Computed values

- tetragonal Cd1 Cs1 Na1 Te2 (I-4m2): r2SCAN electron effective mass m* 0.20 m_0
- rhombohedral Al2 Cd3 Te6 (R3): PBEsol electron effective mass m* 0.14 m_0
- monoclinic Al1 Ga1 In1 P3 (Cm): PBEsol (remark: doubtful) electron effective mass m* 0.35 m_0
- triclinic Al3 As1 In1 P2 Sb1 (P1): PBEsol (remark: doubtful) electron effective mass m* 0.22 m_0
- orthorhombic Al3 As6 Ga5 Sb2 (Amm2): TM electron effective mass m* 0.08 m_0
- YSc2In3Te4S2 (C2): r2SCAN electron effective mass m* 1.07 m_0
- orthorhombic Cl4 La4 Se1 Te3 (Fmm2): r²SCAN+D3(BJ) electron effective mass m* 1.42 m_0
- trigonal Al2 O8 Pb1 Si2 (P-3): r²SCAN+rVV10 electron effective mass m* 0.62 m_0
- rhombohedral Ge1 H6 K2 O6 (R-3): PBEsol electron effective mass m* 0.42 m_0
- orthorhombic O1 S2 Y2 (Ibam): PBEsol electron effective mass m* 0.38 m_0
- monoclinic Ag1 Au1 O4 Sr2 (C2/m): PBEsol electron effective mass m* 0.31 m_0
- SrCoO6I (P312): r²SCAN+rVV10 electron effective mass m* 2.60 m_0
- K2NbSbO6 (Fm-3m): vdW-DF3-opt1 electron effective mass m* 0.35 m_0
- tetragonal Al1 Ga2 In1 Sb4 (I-4): TASK electron effective mass m* 0.06 m_0
- tetragonal Ca1 Cs1 H4 K1 (I4mm): mTASK electron effective mass m* 0.91 m_0
- CaSnO2S (P4mm): rMS-RPBEl electron effective mass m* 0.16 m_0
- orthorhombic Pb3 S4 Sr1 (Cmmm): r2SCAN (remark: doubtful) electron effective mass m* 0.19 m_0
- rhombohedral S1 Se1 Sn4 Te2 (R3m): HLE17 electron effective mass m* 0.23 m_0
- cubic B1 O4 Ta1 (F-43m): HSE06 electron effective mass m* 0.65 m_0
- hexagonal As1 Be1 Na1 (P-6m2): PBEsol+D3(BJ) (remark: doubtful) electron effective mass m* 0.38 m_0
- TlRhF6 (R-3): PBEsol electron effective mass m* 0.98 m_0
- rhombohedral Al7 As1 P2 Sb4 (R3m): mBEEF electron effective mass m* 0.18 m_0
- monoclinic K1 Rb1 S5 (Cm): PBEsol electron effective mass m* 0.92 m_0
- orthorhombic Br2 Cl2 Li2 Zn1 (Cmmm): HSE06 electron effective mass m* 0.53 m_0
- LiOsCl6 (P-1): r2SCAN (remark: doubtful) electron effective mass m* 1.62 m_0
- rhombohedral Ag2 Cl6 Ge1 Pb1 (R3): PBEsol electron effective mass m* 0.88 m_0
- monoclinic Ag1 Au3 Cs1 P2 Rb1 (Cm): TM (remark: doubtful) electron effective mass m* 0.31 m_0
- orthorhombic Al4 As1 N1 P2 (Pmm2): PBEsol (remark: doubtful) electron effective mass m* 0.21 m_0
- Zn2GeSiP4 (I-4): PBEsol electron effective mass m* 0.48 m_0
- orthorhombic Ag1 At2 H4 Li5 (C222): HSE06 electron effective mass m* 0.64 m_0
- monoclinic Ge1 Li2 Pb1 S3 Se1 (Cm): LDA electron effective mass m* 0.37 m_0
- monoclinic Ag3 Ga2 In1 O6 (C2/m): PBEsol electron effective mass m* 0.31 m_0